Computed values

compound  system  method  remark  E_vac − E_F [eV]
NbSe2 (niobium diselenide)  two-dimensional (2D) nanosheet  AM05  -  5.53
ordered ZnSe0.5Te0.5  two-dimensional (2D) nanosheet  DFT-HSE06  doubtful: this k-mesh is coarse for a metal  4.56
TaAsCl  two-dimensional (2D) nanosheet, uniaxial Δa/a_0 = +0.8%, with a the shortest lattice vector  DFT-PBEsol  doubtful: the cells may differ in a second way, such as a distortion that only some of them made, so their differences needn't come from the stated change  5.02
Hf4S4Te3Se  two-dimensional (2D) nanosheet  DFT (LDA)  -  4.97
WTe2 (tungsten ditelluride)  two-dimensional (2D) nanosheet, under an in-plane biaxial strain of -0.75%  DFT-PBEsol  -  4.37
HfZrSn2Se8  two-dimensional (2D) nanosheet  DFT-r2SCAN  -  5.99
Sn4S4Te3Se  two-dimensional (2D) nanosheet, under an in-plane biaxial strain of +1%  DFT-PBEsol  doubtful  5.63
Re2S3Se  sheet  RPBE  doubtful  4.53